## Sn4Cu4Ho3 (space group Immm)
r²SCAN results
reflectance at a wavelength of 450 nm: 49 %
reflectance at a wavelength of 550 nm: 48 %
reflectance at a wavelength of 633 nm: 48 %
reflectance at a wavelength of 650 nm: 49 %

## SnZn2Ca2 (space group Immm)
r²SCAN results
reflectance at a wavelength of 450 nm: 54 %
reflectance at a wavelength of 550 nm: 62 %
reflectance at a wavelength of 633 nm: 63 %
reflectance at a wavelength of 650 nm: 63 %

## IrSc2Si (space group P2_1/m)
r²SCAN results
reflectance at a wavelength of 450 nm: 45 %
reflectance at a wavelength of 550 nm: 47 %
reflectance at a wavelength of 633 nm: 51 %
reflectance at a wavelength of 650 nm: 51 %

## VSbO2 (space group C2/m)
r2SCAN+U results
reflectance at a wavelength of 450 nm: 60 %
reflectance at a wavelength of 550 nm: 64 %
reflectance at a wavelength of 633 nm: 64 %
reflectance at a wavelength of 650 nm: 64 %